r2SCAN meta-GGA gives S-substituted InP (F-43m, 3.7% S occupancy on the P site, 7.3×10²⁰ cm⁻³) (regular array of uncharged dopant atoms, r2SCAN+rVV10-optimized cell of the undoped host, spin-orbit effects omitted) (remark: not checked against measurements) a Fermi energy measured from the bottom of the conduction band for rigid filling of the undoped host bands with as many electrons of 0.949 eV and a N(EF) of the undoped host with rigid bands filled to the same electron concentration of 4.5e+21 per eV per cm³.

DFT-LDA gives polar Pca2₁ orthorhombic HfO₂ ((001) film, +1% biaxial strain, homogeneous switching with exchange of the polar and spacer layers) (remark: the same calculation in r2SCAN+rVV10 missed its lab check; real films switch at far lower fields) an intrinsic Ec from the steepest slope of the path (forward) of 18.5 MV/cm and an intrinsic coercive field from the maximum slope of the switching path, backward of 18.2 MV/cm.

B3LYP-D4/C-PCM predicts that the intermediate in the aqueous cleavage of the Si-N bond of Si(NHSiH3)3-NH2 (a cluster model of silicon nitride) by HCl (3 further explicit waters, etchant at 1 mol/L, its parts already together, associative path; at this point: adduct) has a Si(central)–N(leaving) bond length of 1.945 Å, a length of the new Si-Cl bond of 2.421 Å and an angle between the newly formed bond and the leaving-group bond of 179 degrees.

r2SCAN meta-GGA gives Al₀.₆₇Sc₀.₃₃N:Ge with compensating cation vacancies, layered hexagonal with the layers fixed flat, cation-site fractions 6.25% Ge and 2.08% vacant (no applied stress, one SQS realization with cell contents Al₂₈Sc₁₆Ge₃N₄₈) (remark: not checked against measurements) a ΔE vs. wurtzite (B4) of 110.5 meV per formula unit.

r²SCAN+rVV10 gives wurtzite GaN with Sc on 41.7% of the cation sites ((0001) film at -1% biaxial strain, one quasi-random Ga28Sc20N48 cell) a cell volume normalised by the number of cation sites of 24.73 Å3, a ratio of lattice constants c/a of 1.590, a mean wurtzite u value of 0.3845 and a σin-plane, mean (+ tensile, − compressive) of -2.7 GPa.

r2SCAN meta-GGA gives arsenic substituting for gallium (As_Ga) in corundum-type gallium oxide a net atomic charge of As from Bader analysis, defect charge state +2 of 2.84 e and a net atomic charge of As from Bader analysis, defect charge state 0 of 1.76 e.

PBE0-D3(BJ)//ωB97X-D3(BJ) predicts that the ion-pair process e⁻ + Mo(CO)₅(OH₂) → [Mo(CO)₄(OH₂)]⁻ + [CO]⁺ + e⁻ (gas phase) (remark: not checked against measurements) has an Eth (thermochemical, 0 K) of 14.29 eV.

r²SCAN+rVV10 predicts that a gain peak (mostly the antisymmetric C-H stretch of CH3 bonded to Si) in the infrared difference spectrum (after less before, reacting groups only, field normal to the surface, 20 cm-1 line width) of the step O-H* + SiMe3(NMe2) → O-SiMe3* + HNMe2 on Si(100)-(2×1) surface made up of H–Si–Si–OH dimers with all OH groups on one side of the row (lateral cell size 1.2 nm²) (remark: the product may have lower forms) has a harmonic vibrational frequency of 3097 cm^-1.

r²SCAN+rVV10 predicts that tetragonal (P42/nmc) ZrO2 with Pb on 3.12% of the cation sites and compensating vacancies on 1.56% of the O sites (stress-free, one quasi-random Zr31PbO63 cell) (remark: not checked against measurements) has a VRH bulk modulus of 183 GPa and a shear modulus G (VRH) of 66 GPa.

transition-state theory on r²SCAN+rVV10 predicts that the reaction O-H* + Ru(tmm)(CO)3 → O-Ru(CO)3(tmm·H)* (Ru(tmm)(CO)3 = tricarbonyl(trimethylenemethane)ruthenium) at a full inhibitor layer of bis(dimethylamino)dimethylsilane (bound by SiMe2(NMe2)2 + H* → SiC4H12N* + C2H7N; 2.0 per nm²) on β-Si₃N₄(0001) with 6.0 × 10¹⁴ cm⁻² OH and 6.0 × 10¹⁴ cm⁻² NH (lateral cell area 1.50 nm², under 10 Pa of gas) (remark: not checked against measurements; a structure isn't fully relaxed; from a constrained structure, not a true saddle; the slab has a lower form; with estimated vibrations) has a log10 of the prefactor of the reaction from the adsorbed state in s⁻¹ at 250 °C of 12.9 and a log k (base 10, k in s⁻¹) for the surface reaction from the adsorbed state at 250 °C of -24.6.

ωB97M-V//PBE0-D3(BJ) predicts that the gas-phase reaction SiH2Cl2 → SiHCl + HCl has an enthalpy of reaction at 298 K of 273.1 kJ mol⁻¹, a ΔrG (298 K, 1 bar) of 228 kJ mol⁻¹, a ΔrG (500 K, 1 bar) of 197 kJ mol⁻¹ and a ΔrG (700 K, 1 bar) of 167 kJ mol⁻¹.

r²SCAN+rVV10//rev-vdW-DF2 predicts that the reaction cyclo[CH(O)CH2CH2CHCHCH]* → chd* + O* on Ru(10-15) (chd: 1,3-cyclohexadiene) (remark: not checked against measurements) has a reaction energy E_rxn, non-interacting separate adsorbates of -1.38 eV.

RPBE//rev-vdW-DF2 gives surface-bound SiH₂Cl₂ on (210)-oriented TiSi (silicon termination, axial lengths b < c < a) (remark: the same calculation in rev-vdW-DF2 missed its lab check) an adsorption energy ΔE_ads (exothermic negative) of -0.38 eV and a formation energy taking HCl(g), SiH₄(g) and H₂(g) as reference states of -1.80 eV.

harmonic transition-state theory on RPBE//rev-vdW-DF2 gives the reaction C2H2* → 2 CH* on Ir(111) precovered with 7.8 CH per nm² (simulation cell of 1.03 nm² in the surface plane) (remark: the barrier may be too high, as the path starts above the reactants' lowest state; any barrier to entering the layer is left out) a log₁₀ of the reaction probability per gas-surface collision at 300 °C, without blocking by the layer of -3.3.

rev-vdW-DF2 gives epitaxial V strained to the in-plane lattice of Al(111) (remark: the same calculation in r2SCAN+rVV10 missed its lab check on wetting) a formation energy per atom of monolayer 1 relative to the unstrained bulk metal (negative = wetting) of 1.03 eV, an energy change per atom on transferring metal from its unstrained bulk to monolayer 2 of -0.22 eV, an energy change per atom on transferring metal from its unstrained bulk to monolayer 3 of 0.14 eV, a Δγ = (EML/sub − E_sub − N E_bulk)/A of 2.33 J m-2 and a ΔE_bury per atom (first ML beneath one substrate layer) of -1.13 eV.

LAK on r²SCAN geometries gives a Zn atom (bonded to 4 O at 1.96 to 2.07 Å) in amorphous In-Ga-Zn-O (In:Ga:Zn = 5:1:3) (sample 3, generated by quenching, no defect introduced) (remark: such values missed their lab check; a learned potential made the glass) a ⁶⁷Zn quadrupole coupling constant (C_Q) of 11.8 MHz.

HSE06 on r²SCAN+rVV10 geometries predicts that GaN:Ge with compensating cation vacancies, layered hexagonal with the layers fixed flat, cation-site fractions 18.8% Ge and 6.25% vacant (no applied stress, one SQS realization with cell contents Ga₃₆Ge₉N₄₈) (remark: this method missed its lab check) has a computed energy gap (counting any defect levels) of 2.45 eV.

scalar-relativistic r²SCAN gives a two-atom system of uncharged Ca and Ba in free space (in the lowest electronic state located) an E_HOMO at R = 0.25 Å of -4.41 eV, an E_HOMO at R = 0.3 Å of -4.74 eV, an E_HOMO at R = 0.35 Å of -4.83 eV, an E_HOMO at R = 0.4 Å of -4.72 eV, an E_HOMO at R = 0.45 Å of -4.23 eV and an E_HOMO at R = 0.5 Å of -3.97 eV.

HSE06 hybrid DFT gives Sb_Ga in free-standing monolayer GaS (remark: such sites, shapes and spins missed their lab check) a N_↑ − N_↓ (q = 0) of 0.0 Bohr magnetons, a nearest-neighbour Sb–S distance in charge state 0 of 2.46 Å, a Bader charge of the Sb atom in charge state 0 of 0.73 e, a N_↑ − N_↓ (q = -1) of 1 Bohr magnetons, a nearest-neighbour Sb–S distance in charge state -1 of 2.52 Å and a Bader charge of the Sb atom in charge state -1 of 0.41 e.

ωB97M-V//ωB97X-D3(BJ) predicts that the gas-phase dissociative electron attachment e⁻ + PGMEA → CH3OCH2CH(CH3)OCO + CH3⁻ (parent molecule: 1-methoxy-2-propyl acetate) (remark: not checked against measurements) has an Eth (thermochemical, 0 K) of 3.99 eV.

LAK on r²SCAN geometries predicts that an O atom (bonded to 3 Ga at 1.87 to 1.96 Å) in amorphous GaZnO_x (Ga/Zn = 5/1) (sample 1, generated by quenching, no defect introduced) (remark: such values missed their lab check; a learned potential made the glass) has a ¹⁷O NMR quadrupolar coupling parameter C_Q of 5.16 MHz.

r²SCAN-D4/SMD//B3LYP-D4 predicts that hydrolytic cleavage of the silicon–germanium bond of the SiGe model compound SiH(GeH₃)F-GeH₃ by H2O in an aqueous medium (+3 explicit H2O, pure H2O, associative) (remark: this method missed its lab check) has a free energy of the pre-reaction complex with respect to the isolated reactants at 25 °C of 22.7 kJ mol⁻¹, a free energy of intermediate 1 (adduct) at 25 °C with respect to the separated reactants of 57.8 kJ mol⁻¹, a G(TS2) − G(separated reactants) for the Si–Ge bond-breaking step at 25 °C of 68.7 kJ mol⁻¹, a free energy of intermediate 2, with the bond cleaved and a new group on the centre, relative to the isolated reactants at 25 °C of 58.3 kJ mol⁻¹ and a free energy of the product complex with respect to the isolated reactants at 25 °C of -69.5 kJ mol⁻¹.

ωB97M-V/C-PCM//B3LYP-D4 gives Si–Si bond cleavage in the silicon cluster model SiH₃-SiH₃ by H₂F₃⁻ in aqueous solution (explicit solvation by 3 further H2O, 1 mol dm⁻³ etchant, by an associative mechanism) (remark: this method missed its lab check) a Gibbs free energy barrier at 25 °C (largest rise from the reactants or any preceding minimum) of 98.6 kJ mol⁻¹ and a log₁₀(k_TST/s⁻¹) per bond (25 °C, [etchant] = 1 M) of -4.5.

scalar-relativistic r²SCAN predicts that a two-atom system of uncharged N and K in free space (pair potential normalized to the Coulomb repulsion of the bare nuclei, lowest electronic state obtained) (remark: not checked against measurements) has an interatomic screening function at 0.35 Å separation of 0.163, an interatomic screening function at 0.4 Å separation of 0.135, an interatomic screening function at 0.45 Å separation of 0.114, an interatomic screening function at 0.5 Å separation of 0.0971, an interatomic screening function at 0.6 Å separation of 0.0691 and an interatomic screening function at 0.7 Å separation of 0.0462.

HSE06 on r²SCAN geometries predicts that an O atom (bonded to 2 In and 1 Ga; 3.28 Å from the defect) at an O vacancy holding two H (charge 0; as two H on metals; the missing O was bonded to 2 In, 1 Ga and 1 Zn; nearest metals In at 2.1 Å, Zn at 2.2 Å, Ga at 2.3 Å, In at 2.6 Å and Zn at 3.0 Å) in amorphous InGaZnO4 (remark: such values missed their lab check; a learned potential made the glass) has a ¹⁷O NMR quadrupolar coupling parameter C_Q of 5.45 MHz.

DFT (PBEsol) predicts that YZn5 (P6/mmm) (r2SCAN structure) has a product of bulk resistivity and electron mean free path for current along a, with constant mean free path of 14.7 ×10⁻¹⁶ Ω m², a (ρ₀λ)_c, constant mean free path of 12.8 ×10⁻¹⁶ Ω m² and a ρλ (constant λ, from direction-averaged σ) of 14.0 ×10⁻¹⁶ Ω m².

a collision-limit estimate on ωB97M-V//PBE0-D3(BJ) gives the gas-phase reaction MgCpF → MgCp + F (remark: not checked against measurements) a log10(k∞,max/s⁻¹) at 200 °C of -48.8, a log10(k∞,max/s⁻¹) at 300 °C of -37.4 and a log10(k∞,max/s⁻¹) at 400 °C of -29.3.

r2SCAN meta-GGA gives the (110) APB with an in-plane rigid-body translation in CdSe (cadmium selenide) (#216) (rigidly shifted along the boundary plane from the ideal structure, periodicity 30 Å) (remark: not checked against measurements; a shift away from the gap comes only from the repetition) a computed bandgap narrowing of 0.039 eV, a ΔEv relative to the perfect crystal of 0.101 eV and a conduction-band-edge shift with respect to the defect-free crystal, ΔE_CBM of 0.062 eV.

transition-state theory on ωB97M-V//PBE0-D3(BJ) predicts that the gas-phase reaction TaF4(NEtMe) → TaHF4 + MeN=CHMe (remark: not checked against measurements; the saddle lies below the separated products) has a log10 of the high-pressure-limit rate constant in s⁻¹ at 200 °C of -5.6, a log10 of the high-pressure-limit rate constant in s⁻¹ at 300 °C of -2.3 and a log10 of the high-pressure-limit rate constant in s⁻¹ at 400 °C of 0.0.

PBEsol on r²SCAN+rVV10 geometries predicts that a rocksalt MgO/BeO (111) superlattice (5/1 cation-plane sequence, zero-stress C2/m structure, pseudocubic axis convention a ≤ b ≤ c) (remark: not checked against measurements) has a mean Born effective charge Z*aa of Mg of 1.96 e, an average Z*bb(Mg) of 1.96 e, a ⟨Z*cc⟩ of Mg of 1.97 e, a mean Born effective charge Z*aa of Be of 1.91 e, an average Z*bb(Be) of 1.91 e and a ⟨Z*cc⟩ of Be of 1.63 e.

PBEsol on r²SCAN geometries gives slip by [001] on (010) in NiSi (Pnma) (between atomic planes 1.67 Å apart, axes b < a < c) (remark: not checked against measurements) an unstable SFE with out-of-plane relaxation only of 1941 mJ/m².

B2GP-PLYP-D3(BJ)//ωB97X-D3(BJ) predicts that the gas-phase dissociative electron attachment e⁻ + GeMeI → GeI + CH3⁻ (remark: not checked against measurements) has an Eth (thermochemical, 0 K) of 2.63 eV.